With r2SCAN, we obtain for SrCd4Ge3 [P4/mmm] a density of 6.602 g/cm³ and a lattice constant a of 4.650 Å.

With r2SCAN, we obtain for In4NPSb2 [R3m] a density of 5.649 g/cm³, a mean distance to the nearest neighbour of 2.509 Å, a lattice constant a of 4.236 Å, a lattice constant c of 42.43 Å and a mean distance from the In site to its first shell of neighbours of 2.616 Å.

Calculations on Ag3NbSe3Te [R3m] with HSE06 yield a density of 5.141 g/cm³, a mean distance to the nearest neighbour of 2.547 Å, a lattice constant a of 9.088 Å, a lattice constant c of 10.58 Å and a mean distance from the Ag site to its 6 nearest neighbours of 2.836 Å.

With r2SCAN, we obtain for HfRhPb [Pnma] a density of 13.38 g/cm³, a mean distance to the nearest neighbour of 2.749 Å, a lattice constant a of 6.951 Å, a lattice constant b of 4.265 Å, a lattice constant c of 8.181 Å and a mean distance from the Pb site to its 9 nearest neighbours of 2.944 Å.

Calculations on Cd5MgS3Se3 [P3m1] with r2SCAN yield a density of 4.769 g/cm³, a mean distance to the nearest neighbour of 2.563 Å, a lattice constant a of 4.226 Å, a lattice constant c of 20.70 Å and a mean distance from the Mg site to its 4 nearest neighbours of 2.535 Å.

With HSE06, we obtain for InScAl2N4 [I-4m2] a density of 5.483 g/cm³, a mean distance to the nearest neighbour of 2.028 Å, a lattice constant a of 4.392 Å, a lattice constant c of 8.470 Å and a mean distance from the In site to its 6 nearest neighbours of 2.228 Å.

Calculations on Pd3InSn2 [P6/mmm] (P6/mmm ordering, 30% unlike pairs) with r2SCAN yield a density of 9.159 g/cm³, a mean distance to the nearest neighbour of 2.761 Å, a lattice constant a of 5.646 Å and a lattice constant c of 8.821 Å.

In experiments on Al2O3 (P63/mmc), the density is 3.35 g/cm³ (χ) and a = 5.63 Å (χ). Calculations on Al2O3 [P63/mmc] with PBEsol yield a density of 3.722 g/cm³, a mean distance to the nearest neighbour of 1.869 Å, a lattice constant a of 3.021 Å, a lattice constant c of 11.51 Å and a mean distance from the Al site to its first shell of neighbours of 1.909 Å.

With r2SCAN, we obtain for RuCu2Al4 [Cmmm] a density of 5.579 g/cm³, a mean distance to the nearest neighbour of 2.526 Å, a lattice constant a of 6.051 Å, a lattice constant b of 8.107 Å, a lattice constant c of 4.078 Å and a mean distance from the Ru site to its 12 nearest neighbours of 2.649 Å.

With r2SCAN, we obtain for NiPdGe2O8 [Imm2] a density of 6.378 g/cm³, a mean distance to the nearest neighbour of 1.877 Å, a lattice constant a of 6.214 Å, a lattice constant b of 6.243 Å, a lattice constant c of 5.883 Å and a mean distance from the Ge site to its 6 nearest neighbours of 1.885 Å.

Calculations on Ru5Co2Ni5 [C2/m] with PBEsol yield a density of 10.93 g/cm³, a mean distance to the nearest neighbour of 2.503 Å, a lattice constant a of 10.87 Å, a lattice constant b of 3.584 Å, a lattice constant c of 8.023 Å and a β of the conventional cell of 116.9 °.

Calculations on PbCoS2 [P4/nmm] (opposite spins on successive (110) layers) with PBEsol yield a density of 7.423 g/cm³ and a mean distance to the nearest neighbour of 2.400 Å.

With r2SCAN, we obtain for Fe6ZnSi [R-3m] a density of 7.626 g/cm³, a mean distance to the nearest neighbour of 2.436 Å, a lattice constant a of 4.052 Å, a lattice constant c of 19.69 Å and a mean distance from the Zn site to its 14 nearest neighbours of 2.649 Å.

With r2SCAN, we obtain for TiW4 [I4/m] a density of 16.43 g/cm³, a mean distance to the nearest neighbour of 2.727 Å, a lattice constant a of 7.084 Å, a lattice constant c of 3.155 Å and a mean distance from the W site to its 8 nearest neighbours of 2.735 Å.

Calculations on IrInF6 [R-3m] with PBEsol yield a density of 4.452 g/cm³, a mean distance to the nearest neighbour of 2.020 Å and a mean distance from the Ir site to its 6 nearest neighbours of 2.004 Å.

With r2SCAN, we obtain for Mn6Ga2Al [C2/m] a density of 6.233 g/cm³, a mean distance to the nearest neighbour of 2.612 Å, a lattice constant a of 4.998 Å, a lattice constant b of 13.41 Å, a lattice constant c of 4.361 Å and a β of the conventional cell of 115.3 °.

When Cs2NaYBr6 (Fm-3m) is measured, the density is 3.9 g/cm³ (Ce-doped). With PBEsol, we obtain for elpasolite Cs2NaYBr6 [Fm-3m] (biaxially strained by -0.8% in the (001) plane) a density of 4.080 g/cm³, a mean distance to the nearest neighbour of 2.992 Å, a shortest distance from Cs to its first shell of neighbours of 3.936 Å, a longest distance from Cs to its first shell of neighbours of 3.959 Å and a strain normal to the (001) plane of 0.354 %.

Calculations on La3Ag3Si2Ge [P-62m] with PBEsol yield a density of 7.252 g/cm³, a mean distance to the nearest neighbour of 2.850 Å, a lattice constant a of 7.227 Å, a lattice constant c of 4.400 Å and a mean distance from the La site to its 15 nearest neighbours of 3.375 Å.

With PBEsol, we obtain for Zr3ScS4 [Pm-3m] a density of 5.412 g/cm³, a mean distance to the nearest neighbour of 2.578 Å, a lattice constant a of 5.157 Å and a mean distance from the Zr site to its 6 nearest neighbours of 2.578 Å.

Calculations on ordered Ta0.5Nb0.5P [P3m1] with r2SCAN yield a density of 7.065 g/cm³, a mean distance to the nearest neighbour of 2.407 Å, a lattice constant a of 3.475 Å, a lattice constant c of 15.09 Å and a mean distance from the P site to its 4 nearest neighbours of 2.422 Å.

Calculations on Ni3Pb [Pm-3m] with r2SCAN yield a density of 11.89 g/cm³, a mean distance to the nearest neighbour of 2.665 Å, a lattice constant a of 3.768 Å and a mean distance from the Ni site to its 12 nearest neighbours of 2.665 Å.

Calculations on HfZr3S6Se2 [P3m1] with r²SCAN+rVV10 yield a density of 4.693 g/cm³, a mean distance to the nearest neighbour of 2.591 Å, a lattice constant a of 3.692 Å, a lattice constant c of 24.06 Å and a mean distance from the Zr site to its 6 nearest neighbours of 2.604 Å.

Calculations on HgPb4Se4Te [I4mm] with r2SCAN yield a density of 8.213 g/cm³, a mean distance to the nearest neighbour of 2.893 Å, a lattice constant a of 4.424 Å, a lattice constant c of 30.43 Å and a mean distance from the Hg site to its 6 nearest neighbours of 3.029 Å.

Calculations on AgIrS2 [P-3m1] with HSE06 yield a density of 8.608 g/cm³, a mean distance to the nearest neighbour of 2.504 Å, a lattice constant a of 3.615 Å, a lattice constant c of 6.208 Å and a mean distance from the Ag site to its 8 nearest neighbours of 2.914 Å.

With HSE06, we obtain for CaAl2ZrO6 [R3] a density of 4.601 g/cm³, a mean distance to the nearest neighbour of 1.937 Å, a lattice constant a of 5.181 Å, a lattice constant c of 13.10 Å and a mean distance from the Al site to its 6 nearest neighbours of 1.916 Å.

Calculations on AlTe [Fm-3m] with PBEsol yield a density of 5.299 g/cm³, a mean distance to the nearest neighbour of 2.893 Å, a lattice constant a of 5.787 Å and a mean distance from the Al site to its 6 nearest neighbours of 2.893 Å.

Calculations on Au2Sn [Fm-3m] with r2SCAN (remark: doubtful) yield a density of 12.76 g/cm³.

Calculations on Sc3Ni2Hg [P4/mmm] with r2SCAN yield a density of 7.175 g/cm³, a mean distance to the nearest neighbour of 2.781 Å and a mean distance from the Ni site to its 8 nearest neighbours of 2.737 Å.

When NiSe2 (penroseite, Pa-3) is measured, the density is 6.7 g/cm³ (from X-ray cell). Calculations on NiSe2 [P63mc] with r²SCAN+D3(BJ) yield a density of 6.483 g/cm³, a mean distance to the nearest neighbour of 2.374 Å, a lattice constant a of 3.517 Å, a lattice constant c of 10.36 Å and a mean distance from the Se site to its 3 nearest neighbours of 2.374 Å.

Calculations on LaNiGaSi [Cmcm] with PBEsol yield a density of 6.681 g/cm³, a mean distance to the nearest neighbour of 2.556 Å, a lattice constant a of 4.152 Å, a lattice constant b of 16.94 Å, a lattice constant c of 4.176 Å and a mean distance from the Ni site to its 5 nearest neighbours of 2.366 Å.

With r²SCAN+D3(BJ), we obtain for TiSe3 [Cmcm] a density of 5.404 g/cm³, a mean distance to the nearest neighbour of 2.453 Å, a lattice constant a of 5.312 Å, a lattice constant b of 18.56 Å, a lattice constant c of 3.550 Å and a mean distance from the Se site to its first shell of neighbours of 2.578 Å.

Calculations on La2AsSe [C2/c] with r2SCAN yield a density of 6.149 g/cm³, a mean distance to the nearest neighbour of 3.047 Å, a lattice constant a of 8.703 Å, a lattice constant b of 17.40 Å, a lattice constant c of 7.535 Å and a β of the conventional cell of 125.2 °.